Computed values

crystal  space group  theory  remark  net spin moment [μ_B/atom]
MgPdCu  Imma  r2SCAN  -  0.00
BiIr2O7  P21/c  r²SCAN+rVV10  -  0.00
CuIn2Ge2N5  Pmmm  r2SCAN  the magnetic order is undecided  0.00
GeSb2Po2Se2  R-3m  r²SCAN+D4  -  0.00
Ba6Si  P-62m  r2SCAN  -  0.00
pyrochlore Bi2Zr2O7  -  r2SCAN  -  0.00
Ni2ZrTe3  P21/m  r²SCAN+rVV10  the magnetic order is undecided  0.13
gamma''-FeN  -  PBEsol  -  0.00
FeO(O2)  Imma  HSE06  the magnetic order is undecided  0.00
CrP4  P21/c  r²SCAN+rVV10  -  0.47
NaWSi2  C2/m  r2SCAN  -  0.00
Nd2CuRuO6  P21/c  r2SCAN  4f moments left out  0.30